Computed values

- MgCd2Sn2Te5 [I-4m2]: AM05 (remark: without LO-TO splitting) highest Γ-point phonon frequency 267 cm-1
- MgZrN2 [R-3m]: PET-OMAD-S+D3(BJ) (machine-learned potential) volume 11.0 Å3/atom
- Ga2In2N3As [Cm]: DFT-PBEsol bulk modulus B0 107 GPa
- ZrGeO4 [Cmmm]: r²SCAN+D3(BJ)-ATM average ε∞ 4.479, polarization-averaged long-wavelength refractive index 2.116